Crystal  Symmetry  System  Functional  Remark  Result
diamond cubic elemental silicon  -  Sb<sub>Si</sub>-Au<sub>Si</sub> complex, charge 0, spin 1, about C3v symmetry, nucleus: Si with 4 Si at 2.34 to 2.36 Å, 5.85 Å from the atom with the most spin, mean of 3 alike  DD-PBE0 on HSE06 geometries  the ground state is unsure; the isotropic part lacks core polarization  ²⁹Si Fermi contact term -5.86 MHz; anisotropic ²⁹Si hyperfine constant b (A∥ = a + 2b) -1.41 MHz
non-crystalline SiO<sub>2</sub> carrying 4.1 Si-CH<sub>3</sub> terminations per nm² of surface  -  surface O atom (bonded to 2 Si, and to Hf of the adsorbate; 1.5 Å below the adsorbate-free surface's top heavy atom) beside intact adsorbed Hf(OEt)4, coverage = 0.34/nm2  r2SCAN+rVV10  one small patch, and a learned potential made the glass  smallest bond length d(O–Si) 1.62 Å; longest O-Si bond distance 1.64 Å; d(O–Hf_ads) 2.65 Å
bixbyite diindium trioxide  Ia-3, #206  Na<sub>i</sub> center, q = +1, n<sub>def</sub> = 1 × 10²⁰ cm⁻³, no scattering by free carriers  PBEsol (partly with r2SCAN force constants) + T-matrix and Boltzmann transport  the same calculation in r2SCAN missed its lab check on dopants that give free carriers; the defect's scattering is probably a little low  phonon thermal conductivity at 300 K with mean free paths limited to 20 nm by boundary scattering 3.32 W/(m K); phonon thermal conductivity at 300 K with mean free paths limited to 100 nm by boundary scattering 5.49 W/(m K); phonon thermal conductivity at 300 K with mean free paths limited to 1000 nm by boundary scattering 9.26 W/(m K)
interstitial O near the interface of GeO2 on Ge(001)  -  1.2 Å into the Ge from interface 1, bonded to 2 Ge at charge 0, bonded to 2 Ge at charge -2  TASK  one site in one model; its rebonding leaves an atom further out short of a bond; not converged with the cell's size; its depth differs with its charge; the same calculation in HSE06 missed its lab check  effective correlation energy U_eff at charge state -1 -1.30 eV
ZrSi<sub>2</sub> (zirconium disilicide)  Cmcm, #63  vacancy-mediated sodium diffusion, on Si's site, paired with a Si vacancy, axes c < a < b  RPBE on r2SCAN geometries  not checked against measurements  solute–vacancy binding energy (positive = attractive) -0.06 eV
monoclinic zirconium(IV) oxide  -  H<sub>i</sub>-Nb<sub>Zr</sub> complex, minimum-energy configuration at every charge state  r²SCAN  the supercell may bias an open shell's anisotropy; not checked against measurements  dE_f/dε_∥ ((001) biaxial strain, tension positive, charge state -1, E<sub>F</sub> = E<sub>VBM</sub>) -82 meV/%; linear coefficient of E<sub>f</sub>(ε) for uniaxial stress in the [100] direction, ε > 0 in tension, charge state -1, ε<sub>F</sub> at the VBM -59 meV/%
ferroelectric orthorhombic hafnium(IV) oxide  -  Mg<sub>Hf</sub>-La<sub>Hf</sub> complex, charge 0, spin 1/2, about C1 symmetry, nucleus: La with 8 O at 2.19 to 2.99 Å, part of the defect, 4.04 Å from the atom with the most spin  DD-PBE0 on HSE06 geometries  the electron may be partly the host's own; the isotropic part lacks core polarization  ¹³⁹La isotropic hyperfine coupling constant 0.43 MHz; b(¹³⁹La) (A∥ = a<sub>iso</sub> + 2b) 1.34 MHz
bare (110)-oriented Mo  -  band of the Si-C stretch of CH3 bonded to Si (one mode per cell) at the reacting site after the step SiMe3(NMe2) → SiMe3* + NMe2*, in-plane cell area of 1.1 nm²  r2SCAN+rVV10  the product may have lower forms  avg. bond length (stretching bonds) 1.899 Å; Cartesian interatomic force constant along the bond 11.9 eV/Å²
bare (110)-oriented W  -  band of the skeletal bend at N bonded to two C and two W (mixed with the antisymmetric W-N stretch of N bonded to two C and two W; the 2nd highest in wavenumber of 3 such; one mode per cell) at the reacting site after the step SiMe3(NMe2) → SiMe3* + NMe2*, in-plane cell area of 1.1 nm²  rev-vdW-DF2  not checked against measurements; the product may have lower forms  IR intensity per cell from the dynamic dipole normal to the surface 0.0 km/mol
bare m-WO<sub>3</sub>(001)  -  reaction MeOH → OMe* + H* (dissociative adsorption), A = 1.08 nm² per surface cell  r2SCAN+rVV10  this method missed its lab check on barriers; the saddle may be that of another motion  E<sub>a</sub> from the adsorbed state 1.12 eV; transition-state energy relative to the separated reactants -0.24 eV; reverse activation barrier E<sub>a</sub>(rev) 0.02 eV
CoSi<sub>2</sub> (cobalt disilicide)  Fm-3m, #225  Nb<sub>Co</sub> center, Δμ<sub>i</sub> ≤ 0 and vacancy E<sub>f</sub> ≥ 0 as the only bounds on the rich limits, no limits from other compounds  optB86b-vdW on r2SCAN geometries  not checked against measurements  solution energy of Nb under Co-rich conditions, relative to bulk Nb 2.74 eV; solution energy of Nb under Si-rich conditions, relative to bulk Nb 1.40 eV
gas-phase reaction In(CH<sub>3</sub>)<sub>2</sub>F + HF → In(CH<sub>3</sub>)F<sub>2</sub> + CH<sub>4</sub>  -  -  ωB97X-D3(BJ)  -  In–C bond distance (reacting bond, first reactant) 2.12 Å; MBO(In–C) for the reacting bond in the first reactant 1.06; first reactant's Hirshfeld charge on indium 0.68 e; reacting H-F bond distance in reactant 2 0.93 Å; Mayer bond order of the reacting H-F bond in the second reactant 0.97